Simulation summary

## shorted KNbO3 FeCAP (P4mm phase, (001) orientation) with SrO-terminated SrNbO3(001) on both sides, 17 cation planes thick, ending in NbO2, cubic perovskite SrNbO3 strained to fit the film, started as one domain, polarity named as it started
r2SCAN+rVV10 results
remark: not checked against measurements
mean out-of-plane polar shift between the cation and anion sublattices in the bulk: 0.14 Å

## short-circuited HfN(111)/wz-Zn0.67Mg0.33O(0001)/HfN(111) heterostructure with each electrode terminated by its N plane, 8-cation-layer film, minority cations ordered in zigzag chains, NaCl-type HfN electrodes strained to the film's lattice, monodomain, sharp interfaces
r2SCAN+rVV10 results
remark: not checked against measurements
mean out-of-plane polar shift between the cation and anion sublattices in the bulk: 0.61 Å